Computed values

r2SCAN predicts that PtNi2 (Cmcm) has an atomic volume of 12.3 Å^3/atom.
HSE06 gives the (110) surface of SnSTe (Imma) (5.5 Å film) (remark: doubtful: it includes the strain energy of another functional's geometry) a surface formation energy of 0.17 J/m2.